formula	case	method	remark	result
methylated a-SiO$_{2}$ representing SiOCH, with surface densities of 2.8 nm⁻² for Si-CH$_{3}$ and 1.4 nm⁻² for OH	reaction OH* + PhPO3H2 → C6H6O3P* + H2O (PhPO3H2 = phenylphosphonic acid), supercell area 1.45 nm², p$_{gas}$ = 10 Pa	transition-state theory on HSE06-D3(BJ)//r²SCAN+rVV10	r2SCAN+rVV10 missed its lab check on sticking probabilities; one patch of a glass that a learned potential made; the slab may have a lower form	Arrhenius activation energy of the reaction from the adsorbed state (250 °C) 1.96 eV; log10 of the rate constant of the reaction from the adsorbed state in s⁻¹ (250 °C) -5.7; log10 of the reaction probability per collision (250 °C) -10.9
bare W(110) slab	reaction [C5HF6O2]* + Mo(CO)6 → [C5HF6O2]Mo(CO)5* + CO at a full inhibitor layer of hexafluoroacetylacetone (enol) (bound by Hhfac → C5HO2F6* + ½ H2; 2.0 per nm²), supercell area 1.48 nm², p$_{gas}$ = 10 Pa	transition-state theory on r²SCAN+rVV10	not checked against measurements; from a constrained structure, not a true saddle; the top may be a constrained point on the way into the layer; with estimated vibrations	Arrhenius activation energy of the reaction from the adsorbed state (250 °C) 0.85 eV; log10 of the prefactor of the reaction from the adsorbed state in s⁻¹ (250 °C) 13.5; log10 of the rate constant of the reaction from the adsorbed state in s⁻¹ (250 °C) 5.3; log10 of the reverse rate constant in s⁻¹ (250 °C) 5.5; log10 of the reaction probability per collision (250 °C) -6.4
bare C54-phase TiSi$_{2}$(001)	reaction HfCl4 → HfCl3* + Cl* at a full inhibitor layer of butylphosphonic acid (bound by BuPO3H2 → PC4H10O3* + H*; 3.8 per nm²), less one molecule per cell,, supercell area 1.57 nm², p$_{gas}$ = 10 Pa	transition-state theory on r²SCAN+rVV10	not checked against measurements; an unconfirmed saddle; other bonds change too; the slab has a lower form; with estimated vibrations	Arrhenius activation energy of the reaction from the adsorbed state (250 °C) 0.40 eV; log10 of the prefactor of the reaction from the adsorbed state in s⁻¹ (250 °C) 13.1; log10 of the rate constant of the reaction from the adsorbed state in s⁻¹ (250 °C) 9.2; log10 of the reverse rate constant in s⁻¹ (250 °C) 12.4; log10 of the forward rate per site in s⁻¹, ignoring the reverse reaction (250 °C) 4.1
bare Mo(110) slab	reaction C5H14NSi* + H2 → SiMe3(NMe2) + H* at a full inhibitor layer of (dimethylamino)trimethylsilane (bound by SiMe3(NMe2) → SiC5H14N* + ½ H2; 2.0 per nm²), supercell area 1.54 nm², p$_{gas}$ = 10 Pa	transition-state theory on optB88-vdW//r²SCAN+rVV10	r2SCAN+rVV10 missed its lab check on layers' densities and losses	Arrhenius activation energy of the reaction from the adsorbed state (250 °C) 0.18 eV; log10 of the rate constant of the reaction from the adsorbed state in s⁻¹ (250 °C) 10.6; log10 of the reverse rate constant in s⁻¹ (250 °C) 6.9; Arrhenius activation energy of desorption of the gaseous product (250 °C) 1.04 eV; log10 of the rate constant of desorption of the gaseous product in s⁻¹ (250 °C) 8.5; log10 of the reaction probability per collision (250 °C) -4.0